DFT results

## amorphous In-Ga-Zn-O (In:Ga:Zn = 1:3:2), H atom (of a hydroxyl; nearest O at 0.997 and 1.61 Å; its O has Ga at 2.02 Å (which has 3 O), Zn at 2.03 Å (5 O), Ga at 2.12 Å (5 O)) at interstitial H (charge -1; as a hydroxyl; nearest metals Ga at 2.5 Å, Zn at 2.5 Å, Zn at 2.6 Å, Ga at 2.7 Å and In at 2.9 Å)
HSE06 on r²SCAN geometries results
remark: such values missed their lab check, which had only other elements; a learned potential made the glass; metals trap two of the electrons, and in HSE06 such forms are almost never as stable as charge +1; includes a lasting rearrangement of the glass
C_Q (e²qQ/h) of ²H: 0.196 MHz
quadrupolar asymmetry: 0.02